Computed values

When Li2BiSbS4 (P2/m) is calculated with SevenNet-0 (machine-learned potential), the shear modulus (VRH average) is 17.45 GPa, the Hill-averaged Young's modulus is 45.90 GPa, the polycrystalline Poisson's ratio ν (Hill average) is 0.315, the longitudinal sound velocity v$_l$ (polycrystalline) is 3.740 km/s, the S-wave velocity of the polycrystalline material is 1.943 km/s and the Θ$_D$ (elastic) is 233.8 K.

We ran r2SCAN meta-GGA on HfTiN2O (I4mm) and found that its mean atomic volume is 15.7 A^3/atom.

When Sn$_3$C (R$\bar{3}$m) is calculated with DFT (PBEsol) (remark: without LO-TO splitting), the highest phonon wavenumber at q = 0 (without LO–TO splitting) is 577 cm⁻¹.

We ran PET-OMat-S (machine-learned potential) on Ti$_2$Nb$_3$Fe (R$\bar{3}$m) and found that its enthalpy of formation is 0.06 eV atom⁻¹.